Calculated properties

[PBEsol] AuGaSe2 in I-42m, (101) surface, 10.3 Å film: CBM depth below vacuum = 4.16 eV
[N12] CuInS₂ in Pnma, (110) face, slab thickness = 9.2 Å: CBM depth below vacuum = 4.56 eV [experimental value: CuInS2 (chalcopyrite, I-42d): electron affinity = 4.04 eV]
[PBEsol] InGaAsSb in P222₁, (110) face, slab thickness = 17.3 Å: CBM depth below vacuum = 4.25 eV
[MVS] SiSe in Cmc2₁, 2D sheet, 2 ML: CBM depth below vacuum = 4.22 eV
[HSE06] RbNaCdO₂, (001)-cut slab, ~7 Å thick, indexed on the ordered crystal's axes, outermost Rb replaced by Cs: CBM depth below vacuum = 1.57 eV
[HSE06] ZrTeS4, sheet: CBM depth below vacuum = 4.62 eV
[PBEsol] LiO₂Cl, substitutional Br impurity at the Cl site (Br_Cl) in a sheet, 1 in every 8 substituted (remark: doubtful): CBM depth below vacuum = 2.34 eV
[PBEsol] AgF₂H in R-3m, (11-20) face, slab thickness = 3.7 Å: CBM depth below vacuum = 3.94 eV
[PBEsol] CdSn₄Te₅ in I4/mmm, (100) face, slab thickness = 8.8 Å: CBM depth below vacuum = 4.06 eV
[SCAN+rVV10] TlAlPo₂ in I4/mcm, (100) face, slab thickness = 8.6 Å: CBM depth below vacuum = 4.69 eV
[HSE06+D3(BJ)] NbO₂I in Pnma, 2D sheet, 1 layer thick: CBM depth below vacuum = 4.52 eV
[HSE06] Ca2ZrO4 in Pbam, (100) surface, 5.7 Å film: CBM depth below vacuum = 2.84 eV
[PBEsol] WSTe, neutral S vacancy in a sheet, 36-atom cell: CBM depth below vacuum = 4.00 eV
[r²SCAN+D4] K4OBr2 in I4/mmm, (100) surface, 10.2 Å film: CBM depth below vacuum = 1.20 eV
[rVV10] In₂ZrI₆ in R-3, 2D sheet, 2 ML: CBM depth below vacuum = 4.34 eV
[HSE06] MgCu₄P₂ in P4₂/mnm, (001) face, slab thickness = 3.7 Å (remark: doubtful): CBM depth below vacuum = 4.13 eV